Simulation summary

r²SCAN+rVV10 run on As2Se3 (P21/m) finished: electrons per atom (filled shells, As 4s) = 1.9, band centre from the valence band top (filled shells, As 4s) = -10.44 eV, electrons per atom (filled shells, As 4p) = 2.8, electrons per atom (filled shells, Se 4p) = 4.3, band centre from the valence band top (filled shells, Se 4p) = -2.97 eV